DFT results

Crystal, Case, Functional, Au–N(ring) bond length [Å]
[Au(C3H4N2)2]⁺ cation in water, "linear, singlet, ligand bound by 2 ring N, protonated at ring N ×2; ligand, in any protonation state: pyrazole", B3LYP-D4/C-PCM with no outer waters, 2.026